Simulation summary

r²SCAN+rVV10 run on chlorinated monoclinic HfO2(-111), with 2.3 terminal Cl and 6.9 bridging Cl per nm², bis(cyclopentadienyl)ruthenium adsorbed, 1.31 nm² cell (remark: not checked against measurements; includes the strain of a crowded layer) finished: energy change on adsorption of the intact molecule (negative if bound) = -0.53 eV
transition-state theory on optB88-vdW//r²SCAN+rVV10 run on bare TiN(100), reaction H2 → H* + H* (with one H going to the surface's N), 1.16 nm² cell, gas at 10 Pa (remark: r2SCAN+rVV10 missed its lab check on barriers; with estimated vibrations) finished: decadic logarithm of the rate coefficient in s⁻¹ for reaction out of the adsorbed state at 250 °C = 4.3
transition-state theory on PBE0-D3(BJ) run on gas-phase reaction Si2H6 → SiH(SiH3) + H2 (remark: not checked against measurements; the saddle lies below the separated products) finished: lg(k∞/s⁻¹) at T = 200 °C = -9.3, lg(k∞/s⁻¹) at T = 300 °C = -4.5, lg(k∞/s⁻¹) at T = 400 °C = -1.4
rev-vdW-DF2 run on otherwise H-terminated Si(001)-2×1, band of the bend of GeH bonded to Ge and two Si (4 modes per cell) at the reacting site after the step Cl* + H* → HCl(g) (with one atom from each of two neighbouring top atoms that aren't dimerised (GeH-Cl and GeH-H); each site atom also has an outer H), simulation cell of 2.4 nm² (remark: the product may have lower forms) finished: intensity-weighted harmonic frequency ΣI_iω_i/ΣI_i = 541 cm^-1
PBEsol ΔSCF on r²SCAN+rVV10 geometries run on adsorbate-free Ge(100) with buckled Ge-Ge dimers in a p(2×2) arrangement, S atom (bonded to H and C, and to Ge of the surface) of intact adsorbed EtSH, adsorbed at an areal density of 0.78/nm² (remark: its lab check passed, but had no case like this; less sure, as electrons probably drifted into a level that the hole pulls down) finished: S 2p3/2 binding energy (referenced to the vacuum level of the adsorbate-free surface, calibrated to one measured line) = 168.76 eV
r²SCAN+rVV10 run on shorted metal-ferroelectric-metal structure of Pca2_1 Hf0.5Zr0.5O2(001) with Ti-terminated TiN(111) as top and bottom electrodes, 8 cation planes thick, ordered alloy, rock-salt TiN strained to fit the film, abrupt single-domain model, polarization counted from cubic fluorite, with 1/2 O added for each outermost cation at its top interface, polarized toward the top interface, at the interface that the polarization points toward (remark: not checked against measurements; the film reconstructed here) finished: areal density of Hf(film)–Ti(electrode) contacts = 12.6 per nm², minimum d(Hf–Ti) across the interface (film Hf, electrode Ti) = 3.03 Å, interatomic distance averaged over Hf(film)···Ti(electrode) contacts = 3.37 Å
r²SCAN+rVV10//rev-vdW-DF2 run on the reaction CCCCC* → CCCC* + C* on Al-terminated γ-TiAl(110) (remark: not checked against measurements; the slab's lower magnetic state isn't used) finished: reaction energy with each species adsorbed separately = 0.43 eV
r²SCAN run on amorphous In-Zn mixed oxide with a molar In-to-Zn ratio of 1:1, O atom (bonded to 3 In and 1 Zn; to 2 In and 1 Zn without the defect; 2.98 Å from the defect) at interstitial H (charge +1; as a hydroxyl; nearest metals In at 2.6 Å, In at 2.6 Å, In at 2.7 Å, In at 2.8 Å and In at 2.8 Å) (remark: not checked against measurements; a learned potential made the glass; includes a lasting rearrangement of the glass; without the cell's charged background, about 0.2 eV higher per unit of positive charge; with the core hole its sign may differ) finished: O 1s XPS binding energy shift (initial-state approximation) referenced to the mean of all O sites in the defect-free film = 0.29 eV, initial-state O 1s core-level binding energy shift relative to the same atom in the defect-free structure = -0.02 eV
r²SCAN run on low-density a-InGaZnO4 (ρ = 5.24 g/cm³), O atom (bonded to 1 In, 1 Ga and 1 Zn; 3.54 Å from the defect) at interstitial H (charge +1; as a hydroxyl; nearest metals Zn at 2.5 Å, In at 2.7 Å, Ga at 3.2 Å, Ga at 3.4 Å and Zn at 3.5 Å) (remark: not checked against measurements; a learned potential made the glass; without the cell's charged background, about 0.2 eV higher per unit of positive charge; with the core hole its sign may differ) finished: O 1s XPS binding energy shift (initial-state approximation) referenced to the mean of all O sites in the defect-free film = -0.01 eV, initial-state O 1s core-level binding energy shift relative to the same atom in the defect-free structure = 0.12 eV
HSE06 on r²SCAN+rVV10 geometries run on Y-doped 180° (100) domain wall (Y on the Hf site) in the polar orthorhombic Pca2_1 phase of HfO2, tetragonal order parameter of equal sign on both sides, polar layers in registry, charge q = -1, defect at (0.5, 0, 0.5) referred to the nonpolar parent cell, 51 Å² of wall per defect, wall moves by O shifting within its tetrahedral cation cage (remark: not checked against measurements; depends on the cell's width) finished: domain-wall motion barrier without the defect, for the same wall area = 0.337 eV
PBEsol + Boltzmann transport with a constant mean free path run on Zn5Y [P6/mmm], structure optimized with r2SCAN (remark: the same calculation in r2SCAN missed its lab check) finished: 295 K ordinary Hall coeff. (low field, B along a, − for electrons, + for holes) = 2.01 ×10⁻¹⁰ m³/C, ordinary weak-field Hall coefficient at 295 K with the field along the c axis (negative for electron-like carriers) = 2.49 ×10⁻¹⁰ m³/C, directional mean of the ordinary Hall coefficient for ω_cτ ≪ 1 at 295 K (R_H < 0 for electrons) = 2.17 ×10⁻¹⁰ m³/C
PBEsol on r²SCAN+rVV10 geometries run on shorted metal-ferroelectric-metal structure of Pca2_1 Hf0.5Zr0.5O2(001) with O-terminated IrO2(100) as top and bottom electrodes, 8 cation planes thick, ordered alloy, rutile IrO2 strained to fit the film, abrupt single-domain model, polarization counted from cubic fluorite (remark: the same calculation in r2SCAN+rVV10 missed its lab check; includes any change in the interface's bonding) finished: change in electron barrier height on polarisation reversal (pointing away from the electrode minus towards it) = 1.62 eV
r²SCAN run on amorphous oxide with a metal composition of In:Ga:Zn = 2:2:1, In atom (bonded to 6 O; 3.49 Å from the defect) at interstitial H (charge -1; as H on metal; nearest metals Ga at 1.6 Å, In at 1.9 Å, Ga at 2.7 Å, Zn at 3.1 Å and Ga at 3.2 Å) (remark: such values missed their lab check, which had only other elements; a learned potential made the glass; usually not the lowest form at this charge) finished: ¹¹⁵In NQCC (C_Q) = -190 MHz, EFG tensor asymmetry = 0.67
ωB97M-V/SMD//B3LYP-D4 run on the aqueous cleavage of the Si-N bond of Si(OH)3-NHSiH3 (a cluster model of silicon nitride) by F⁻, 3 further explicit waters, etchant at 1 mol/L, associative path (remark: this method missed its lab check) finished: G(reactant complex) − G(separated reactants) at 25 °C = 13.2 kJ mol⁻¹, ΔG‡(TS1) vs. separated reactants (Si–F formation, 25 °C) = 38.5 kJ mol⁻¹, Gibbs free energy at 25 °C of adduct intermediate Int1 referenced to the infinitely separated reactants = 27.8 kJ mol⁻¹, relative Gibbs energy of TS2 (hydrogen transfer, 25 °C, separated reactants as zero) = 64.8 kJ mol⁻¹, Gibbs free energy change from the separated reactants to the second intermediate, an adduct, at 25 °C = 60.4 kJ mol⁻¹, Gibbs energy ΔG at 25 °C of the third intermediate (an adduct) referenced to infinitely separated reactants = 39.7 kJ mol⁻¹
a collision-limit estimate on CCSD(T)//PBE0-D3(BJ) run on gas-phase reaction Ag(iPr-fmd) → Ag + iPr-fmd, iPr-fmd: N,N'-diisopropylformamidinato (remark: not checked against measurements) finished: log10(k∞,max/s⁻¹) at 200 °C = -5.9, log10(k∞,max/s⁻¹) at 300 °C = -1.9, log10(k∞,max/s⁻¹) at 400 °C = 1.0
a collision-limit estimate on r²SCAN-D4//PBE0-D3(BJ) run on gas-phase reaction [Ga(OH)]2 → 2 Ga(OH) (remark: not checked against measurements) finished: log10(k∞,max/s⁻¹) at 200 °C = 4.7, log10(k∞,max/s⁻¹) at 300 °C = 7.0, log10(k∞,max/s⁻¹) at 400 °C = 8.6
scalar-relativistic r²SCAN run on As–Y pair (neutral atoms, isolated), energetically most favorable electronic state identified finished: HOMO energy at 2.2 Å = -4.24 eV
ωB97M-V/SMD//B3LYP-D4 with 12 explicit outer waters run on Au(H2O)2+ + C2H4NO2- = Au(C2H4NO2)(H2O) + H2O (aqueous), ligand, in any protonation state: glycinate (remark: this method missed its lab check; the method's mean absolute error on like measurements is 1.8 log units) finished: lg K for complex formation at 25 °C = 9.9, standard molar Gibbs energy of reaction at 25 °C = -56.4 kJ mol⁻¹
rev-vdW-DF2 run on N diffusion into the Pt(111) surface, 4.2 N/nm² (2/cell), weakest-bound adatom, surface → subsurface (≤ 2.15 Å deep), most stable site of each, rest on the surface (remark: not checked against measurements; metastable, as a structure with two adatoms bonded lies lower) finished: overall classical barrier height (ZPE excluded) = 0.88 eV, zero-point energy correction to the barrier = 0 eV, frequency prefactor evaluated at 300 °C = 5.9e+12 s⁻¹
ωB97X-D3(BJ) run on gaseous RuF2Cl2, name: dichlorodifluororuthenium (remark: a ground state's spin is unsure) finished: ZPVE = 0.190 eV, lowest harmonic frequency = 107 cm^-1, highest harmonic vibrational frequency = 698 cm^-1
DD-PBE0 on HSE06 geometries run on ZrSiO4 [I41/amd], Si-site vacancy, charge -3, spin 1/2, about Cs symmetry, nucleus: Zr with 8 O at 1.98 to 2.41 Å, 2.15 Å from the atom with the most spin (remark: this charge is never the stable one; the isotropic part lacks core polarization) finished: ⁹¹Zr anisotropic hyperfine coupling constant b (A∥ = a + 2b) = -1.92 MHz
optB88-vdW//rev-vdW-DF2 run on the reaction 2 RuSi(s) + SiH4(g) → Ru2Si3(s) + 2 H2(g) (remark: not checked against measurements) finished: electronic energy change of the reaction, ΔE = -0.82 eV, Δ_rG at 200 °C, p_i = 1 bar for every gas = -1.30 eV, Δ_rG at 300 °C, p_i = 1 bar for every gas = -1.39 eV, Δ_rG at 400 °C, p_i = 1 bar for every gas = -1.49 eV
HSE06 on r²SCAN geometries run on amorphous oxide with a metal composition of In:Ga:Zn = 3:1:1, O atom (neighbours Ga at 1.96 Å (which has 3 O), In at 2.15 Å (4 O), In at 2.23 Å (5 O), In at 2.35 Å (6 O); 2.56 Å from the defect) at an O vacancy holding one H (charge 0; as H on metal; the missing O was bonded to 3 In and 1 Ga; nearest metals Ga at 1.6 Å, In at 2.3 Å, In at 2.5 Å, In at 3.6 Å and Ga at 3.8 Å) (remark: not checked against measurements; a learned potential made the glass; it may ionize in a larger cell; this form is never the stable one in HSE06) finished: Fermi contact coupling A_iso of ¹⁷O = -131 MHz, smallest-magnitude principal value of the ¹⁷O hyperfine tensor = -119 MHz, oxygen-17 principal hyperfine parameter A of intermediate magnitude = -119 MHz, largest-magnitude principal value of the ¹⁷O hyperfine tensor = -155 MHz
rev-vdW-DF2//r²SCAN+rVV10 run on GaMe3 adsorbed on β-Si3N4(0001) with 6.0 F and 6.0 NH per nm², undissociated, 0.67 molecules/nm² (remark: not checked against measurements) finished: E_slab+ads − E_slab − E_ads,free = -0.44 eV